Computed values

bare W(110), tetrakis(dimethylamido)hafnium adsorbed on a full inhibitor layer of diethyl disulfide (bound by Et2S2 → 2 C2H5S*; 2.7 per nm²), less one molecule per cell,, 1.48 nm² cell by r2SCAN+rVV10 (remark: not checked against measurements) -> ΔE_ads for the molecularly adsorbed state (negative = stable) -0.91 eV